Simulation summary

crystal; space group; case; method; mean atomic volume [Å³/atom]
FeCu4S4; No. 121; +1% [001] uniaxial strain; MACE-MPA-0 (machine-learned potential); 17